r2SCAN predicts that an O atom (bonded to 2 In and 1 Zn; 3.90 Å from the defect) at an O vacancy (charge 0; the missing O was bonded to 2 In and 1 Ga; nearest metals In at 1.7 Å, Ga at 1.7 Å, In at 1.8 Å, Zn at 3.4 Å and In at 3.8 Å) in reduced-density amorphous InGaZnO$_4$ (ρ = 4.75 g cm⁻³) (remark: not checked against measurements; a learned potential made the glass; with the core hole its sign may differ) has an initial-state ΔBE(O 1s) vs. the O mean in the defect-free film of -0.70 eV and an O 1s BE shift (initial state only, same atom, defective minus pristine) of -0.11 eV.